DFT results

Li on Ga's site next to a vacancy of N in wurtzite GaN (P63mc) was studied in HSE06 hybrid DFT, where its binding energy (positive if they attract) (Fermi level at the valence band's top) equals 1.88 eV, its binding energy (positive if they attract) (Fermi level at mid-gap) equals 1.97 eV, its binding energy (positive if they attract) (Fermi level at the conduction band's bottom) equals 1.86 eV and its binding energy (positive if they attract) (between neutral defects) equals 4.49 eV.
A disordered solid solution of YScSi$_2$O$_7$ (No. 12) was studied in r2SCAN meta-GGA, where its mixing energy equals 8.5 meV/atom, its interaction parameter equals 0.188 eV per shared site, its density equals 3.73 g/cm³ and its volume above Vegard's law equals -0.3 %.
Within HSE06 hybrid DFT, the ($\bar{1}$13) surface plane of Ba$_4$ZrN$_4$ (No. 2) (BaN termination above Ba$_2$ZrN$_2$, BaN and BaN, from the bulk band edges) is found to have an electron affinity of 0.42 eV.
The (010) surface plane of Ta$_2$Ni$_3$S$_8$ (No. 55) (S termination above Ni and S) was studied in r2SCAN meta-GGA, where its tensile surface stress averaged over directions equals 0.2 N/m.
The (001) surface plane of Na$_2$PdO$_3$ (No. 12) (a half layer of Na termination above 3 O, from the bulk band edges) was studied in r2SCAN meta-GGA (remark: The ionisation energy lies outside the usual range, so it may be wrong), where its electron affinity equals 0.27 eV.
Within HSE06 hybrid DFT, oxygen at the fluorine position neighboring yttrium at the calcium position in calcium fluoride (No. 225) (remark: the host may rearrange around O_F–Y_Ca(+2); shallow levels aren't counted) is found to have a highest stable charge of 2 e.
A hydrogen interstitial defect in Mg$_2$TeSe (No. 156) was studied in HSE06 hybrid DFT, where its transition level above valence band (+1/-1) equals 1.43 eV and its transition level below conduction band (+1/-1) equals 1.23 eV.
Within r2SCAN with HSE06 band edges, iron at the magnesium position in SrMg$_2$N$_2$ (No. 164) is found to have an emission width at 300 K (hole capture at charge 0) of 0.57 eV.
Within r2SCAN+rVV10 with HSE06 band edges, the sulfur self-interstitial in Sr$_6$SeS$_5$ (No. 12) is found to have an emission width at 300 K (hole capture at charge -2) of 0.56 eV.
The (100) surface of PrAuSb2 (P4/nmm) (ending in PrAuSb2 over PrAuSb2) was studied in r2SCAN+rVV10, where its work function equals 3.99 eV.
The (111) surface plane of Y$_6$In$_2$C (No. 225) (Y$_3$In termination above C) was studied in r2SCAN meta-GGA, where its work function equals 3.47 eV.
The (110) surface plane of half-Heusler ThPtSn (ThPtSn termination above ThPtSn) was studied in r2SCAN meta-GGA, where its outer atoms move out from slab middle (Th) equals -0.03 Å, its outer atoms move out from slab middle (Pt) equals -0.27 Å and its outer atoms move out from slab middle (Sn) equals 0.12 Å.
Within r2SCAN+rVV10 with HSE06 band edges, carbon at the arsenic position in In$_7$AlAs$_8$ (No. 216) (16e site at (0.88, 0.88, 0.88), most favorable growth conditions for the defect) is found to have a formation energy with Fermi level at valence band top (charge 0) of 2.76 eV and a formation energy with Fermi level at valence band top (charge -1) of 2.79 eV.
Within r2SCAN with HSE06 band edges, a magnesium antisite on the bismuth site in BiMgVO$_5$ (No. 14) is found to have a transition level above valence band (0/-1) of 1.14 eV and a transition level below conduction band (0/-1) of 3.26 eV.
Within r2SCAN with HSE06 band edges, the oxygen self-interstitial in Ca$_2$Mg(PO$_4$)$_2$·2H$_2$O (No. 2) is found to have a transition level above valence band (+1/0) of 0.89 eV, a transition level below conduction band (+1/0) of 6.58 eV, a transition level above valence band (0/-2) of 3.45 eV and a transition level below conduction band (0/-2) of 4.02 eV.
The (111) surface plane of strontium carbide-II (No. 15) (C termination above Sr, from the bulk band edges) was studied in r2SCAN meta-GGA, where its electron affinity equals 2.95 eV.
Within r2SCAN meta-GGA, the (01$\bar{1}$2) surface plane of Sr$_3$GaRhO$_6$ (No. 167) (a half layer of SrGa termination above O) is found to have a surface energy of 1.48 J/m2.
Within r2SCAN meta-GGA, the (103) surface of SmMnSi (P4/nmm) (ending in Si over Sm, Mn and Si) is found to have an outer atoms move out from slab middle (Si) of -0.19 Å.
Within r2SCAN+rVV10 with HSE06 band edges, tin at the arsenic position in RbGe$_3$As$_3$ (No. 62) (4c site (0.04, 0.25, 0.87), most favorable growth conditions for this defect) is found to have a formation energy with Fermi level at valence band top (charge 0) of 1.22 eV and a formation energy with Fermi level at valence band top (charge -1) of 1.28 eV.
Cerium at the lithium position in Li$_4$UO$_5$ (No. 87) was studied in r2SCAN with HSE06 band edges (remark: further charges may be stable), where its emission width at 300 K (electron capture at charge +3) equals 0.48 eV.
The silver self-interstitial in Ag$_2$Ta$_4$O$_{11}$ (No. 167) was studied in HSE06 hybrid DFT (remark: further charges may be stable), where its transition level above valence band (+2/+1) equals 0.55 eV, its transition level below conduction band (+2/+1) equals 3.58 eV, its transition level above valence band (+1/-1) equals 3.97 eV and its transition level below conduction band (+1/-1) equals 0.16 eV.
Within r2SCAN+rVV10, 4H-tin disulfide is found to have a nearest neighbours (Sn–S) of 2.57 Å.
Within r2SCAN meta-GGA, the (100) surface plane of BiFeO$_4$ (No. 109) (O termination above BiFeO$_2$) is found to have an outer atoms move out from slab middle (O) of -0.10 Å.
An antimony antisite on the phosphorus site in Ca$_6$Sb$_2$AsP (No. 14) was studied in r2SCAN+rVV10 with HSE06 band edges, where its unpaired electrons (charge +1) equals 1 and its unpaired electrons (charge 0) equals 0.00.
Within r2SCAN with HSE06 band edges, silicon at the gallium position in huntite-type neodymium gallium borate (at the chemical potential limit most favorable to the defect) is found to have a formation energy with Fermi level at valence band top (charge +1) of -2.24 eV and a formation energy with Fermi level at valence band top (charge -1) of 9.19 eV.
A missing titanium atom in BaSr$_3$Ti$_4$O$_{12}$ (No. 107) (at the chemical potential limit most favorable to the defect) was studied in r2SCAN with HSE06 band edges (remark: further charges may be stable; By its imaginary polar vibration the perfect crystal would distort at 0 K, and these numbers are for the undistorted form), where its formation energy with Fermi level in mid gap equals 2.65 eV.
Within HSE06 hybrid DFT, the (11$\bar{1}$) surface plane of Be$_2$Si$_2$As$_3$P (No. 5) (BeSiAsP termination above BeAs, from the bulk band edges) is found to have an ionization energy of 5.60 eV.
Within r2SCAN+rVV10 with HSE06 band edges, Ga on Cu's site in La2CuGaSe5 (Cmc21) (in the growth that favours it most) (remark: further charges may be stable) is found to have a formation energy with Fermi level at valence band top (charge +2) of -1.24 eV, a formation energy with Fermi level at valence band top (charge +1) of -0.28 eV and a formation energy with Fermi level at valence band top (charge 0) of 0.90 eV.
Within r2SCAN meta-GGA, a neutral missing gallium atom in Y$_3$GaO$_6$ (No. 36) (Ga-rich growth conditions) is found to have a unrelaxed formation energy of 9.59 eV and a change of net moment of 1 μB.
Within HSE06 hybrid DFT, the (20-1) surface of La2CrO6 (C2/c) (ending in 2 O over O, from the bulk band edges) is found to have an ionization energy of 7.30 eV.
The (021) surface plane of Ti$_4$InN (No. 63) (a half layer of Ti termination above Ti and TiN) was studied in r2SCAN meta-GGA, where its work function equals 3.26 eV.
A random alloy of Be0.967V0.033Se (F-43m) was studied in r2SCAN meta-GGA, where its volume equals 17.4 Å³/atom.